Computed values

DFT (r2SCAN) predicts that orthorhombic Y₃Au₄Ge₂Si₂ in Immm has a resistivity times mean free path along worst axis of 68.6 ×10⁻¹⁶ Ω m². r2SCAN+U predicts that orthorhombic MnCr₂RuO₈ in Cmmm has a resistivity times mean free path along worst axis of 64.0 ×10⁻¹⁶ Ω m². r2SCAN+U predicts that monoclinic Ni₂Rh₃O₈ in C2/m has a resistivity times mean free path along worst axis of 248 ×10⁻¹⁶ Ω m². DFT (r2SCAN) predicts that orthorhombic Ta₃Nb₃Rh₂ in Pmm2 has a resistivity times mean free path along worst axis of 17.7 ×10⁻¹⁶ Ω m².